Calculated properties

We ran r²SCAN+rVV10 on Pm-3n Nb3Sn(110) on Fd-3m La2Zr2O7(110) and found that its shortest distance across is 2.01 Å and its interface dipole is 1.20 eV. We ran r2SCAN on Ti3ScN4 [#65] and found that its bulk modulus is 274 GPa. When orthorhombic La3TaO7(110) on top of rhombohedral InSe(0001) is calculated with r²SCAN+rVV10, the work of separation is 0.362 J/m², the shortest distance across is 3.33 Å and the interface dipole is -0.429 eV. When rhombohedral NaRhO2(10-14) with a tetragonal Cu2CdSiTe4(001) overlayer is calculated with r²SCAN+rVV10 with HSE06 band edges, the valence offset (film less substrate) is 0.811 eV and the conduction offset (film less substrate) is -1.30 eV. When orthorhombic Zn2SnO4(101) [spinel (111)] on top of rhombohedral MoS2(0001) is calculated with r²SCAN+rVV10, the work of separation is 0.442 J/m², the shortest distance across is 2.49 Å and the interface dipole is 1.88 eV. We ran r²SCAN+rVV10 on tetragonal ZrAl3(001) on top of tetragonal BaSrTi2O6(110) [perovskite (100)] and found that its shortest distance across is 1.90 Å and its interface dipole is 0.0550 eV. We ran r²SCAN+rVV10 on an Ag(111) coating on BeAl2O4(100) (olivine type) and found that its spacing is 2.14 Å. When Ir3Ba2O9 [#197] is calculated with r2SCAN, the strain at the best simple match to SrTiO3(001) is 10.2 %. We ran r²SCAN+rVV10 on Fm-3m Cs2GeF6(111) on F-43m SiC(111)A, fit 2 and found that its shortest distance across is 2.45 Å. When cubic GaSb(110) on top of tetragonal ZrO2(100), coincidence cell 3 is calculated with r²SCAN+rVV10, the work of separation is 0.579 J/m², the shortest distance across is 1.83 Å and the interface dipole is 1.28 eV. We ran r²SCAN+rVV10 with HSE06 band edges on monoclinic Al2O3(100) with a perovskite LaLuO3(100) overlayer and found that its valence offset (film less substrate) is 0.359 eV and its conduction offset (film less substrate) is 0.277 eV. When amorphous Al2O3 with a Zr3Hf metal gate is calculated with r2SCAN (remark: a learned potential made the glass; this method failed a lab check: effective work function on HfO₂), the effective work function is 3.73 eV. We ran r²SCAN+rVV10 on tetragonal CdAs2(100) on top of cubic GaAs(111)B and found that its work of separation is 1.13 J/m², its shortest distance across is 2.45 Å and its interface dipole is -0.134 eV. When Fm-3m Mg2Si(111) on P63mc ZnO(11-20) is calculated with r²SCAN+rVV10 with HSE06 band edges, the valence offset (film less substrate) is 2.19 eV and the conduction offset (film less substrate) is 0.208 eV. We ran r2SCAN on Hf2BN [#63] and found that its net moment is 0.0 μB per atom. When amorphous Hf0.8Mg0.2O1.8/GaN is calculated with r²SCAN with hybrid band edges (remark: a learned potential made the glass; this method failed a lab check: barrier for electrons), the electron barrier is 1.97 eV. When Fd-3m YPt2(110) on C2/c Pd5B2(100) is calculated with r²SCAN+rVV10, the work of separation is 3.16 J/m² and the shortest distance across is 2.62 Å. When hexagonal NiAs(10-10) on top of monoclinic As2Te3(001) is calculated with r²SCAN+rVV10 (remark: this method failed a lab check: work of separation), the work of separation is 0.590 J/m². We ran r²SCAN with HSE06 band edges on a Eu/InAs(100) stack (remark: this method failed a lab check: a barrier's change between two contacts on one III–V crystal; this method failed a lab check: a barrier's change between two nitrides or other such compounds on Si or Ge) and found that its electron barrier is -0.780 eV and its hole barrier is 1.03 eV. We ran r²SCAN+rVV10 on tetragonal SrMoO4(112) on top of orthorhombic YF3(101) and found that its work of separation is 0.961 J/m², its shortest distance across is 2.36 Å and its interface dipole is -0.449 eV. We ran r²SCAN+rVV10 on Ru(0001) on LiCl(001) (rock salt structure) and found that its spacing is 2.75 Å. We ran r²SCAN+rVV10 with HSE06 band edges on 1L-WSe2/1L-BiITe and found that its electron barrier from the lower sheet into the upper is 1.08 eV. When trigonal Te(10-10) with a cubic KCl(100) overlayer is calculated with r²SCAN+rVV10 with HSE06 band edges, the valence offset (film less substrate) is -2.87 eV and the conduction offset (film less substrate) is 3.31 eV. We ran r2SCAN on GaNbTi2 [#63] and found that its volume is 16 Å³ per atom. When orthorhombic Au2O3(010) on top of rhombohedral RbTmO2(10-14) is calculated with r²SCAN+rVV10, the work of separation is 1.41 J/m², the shortest distance across is 2.02 Å and the interface dipole is 2.53 eV. When P-3m1 Ta2C(0001) on Fm-3m TiC(100) is calculated with r²SCAN+rVV10, the work of separation is 4.44 J/m², the shortest distance across is 2.22 Å and the contact potential is 0.457 eV. We ran r2SCAN on FeSbTe [P21/c] and found that its density is 7.91 g/cm³, its energy above competing phases is 82 meV/atom, its cohesive energy is 3.17 eV/atom and its states at Fermi level is 0.13 per eV per atom. Experiment gives it a density of 7.97 g/cm³ (arsenopyrite type, 298 K, X-ray density). When 1L-CaI2/1L-GeH is calculated with r²SCAN+rVV10 with HSE06 band edges (remark: this method failed a lab check: barrier for holes), the hole barrier from the lower sheet into the upper is 1.96 eV. We ran r²SCAN+rVV10 with HSE06 band edges on stannite Cu2CdGeTe4(001) with a tetragonal PrOCl(001) overlayer (remark: 4f levels left out) and found that its valence offset (film less substrate) is -3.21 eV and its conduction offset (film less substrate) is 2.16 eV. When bcc Na(100) on top of cubic LaMg(100) is calculated with r²SCAN+rVV10, the work of separation is 0.765 J/m², the shortest distance across is 3.24 Å and the contact potential is -0.825 eV. When a LuSi/Ge(110) stack is calculated with r²SCAN with HSE06 band edges, the electron barrier is 0.555 eV and the hole barrier is 0.0979 eV. When Fm-3m CaF2(111) on P63/mmc GaSe(0001), fit 2 is calculated with r²SCAN+rVV10, the work of separation is 0.205 J/m², the shortest distance across is 3.09 Å and the interface dipole is 0.154 eV.